First-principles data

[optB88-vdW] orthorhombic WTiN (Imma, no. 74): calculated band gap E_g = 0.0 eV
[HSE06] wurtzite MgTe (P63mc, no. 186), (0001)-plane biaxial strain: -1.5%: calculated band gap E_g = 3.3 eV [experiment: unstrained MgTe (β, wurtzite, P63mc): band gap = 3.49 eV (direct)]
[r²SCAN] rhombohedral RbGeH3 (R3m, no. 160), cell parameters taken from CsGeH3: lowest optical-branch frequency at the BZ center (negative for an imaginary mode) = 30.71 cm-1
[r²SCAN+D3(BJ)] monoclinic Be4Si3CN8 (C2, no. 5), uniaxial strain ε = -3.6% along [001]: lowest optical-branch frequency at the BZ center (negative for an imaginary mode) = 196.6 cm-1, orientationally averaged electronic relative permittivity ε_r,∞ = 4.280, n_avg (long-wavelength limit, mean over directions) = 2.069